DFT results

monoclinic magnesium iridium hydride Mg3IrH5 (space group C2) was studied in r2SCAN shifted to the HSE06 gap, where its RI (long-wavelength limit) equals 2.68, its electronic contribution to the dielectric constant equals 7.17, its refractive index at a wavelength of 589 nm equals 3.14, its optical birefringence (λ → ∞) equals 0.624, its birefringence at a wavelength of 589 nm equals 1.142 and its optical absorption edge at 1 μm⁻¹ (direct transitions only) equals 1.80 eV.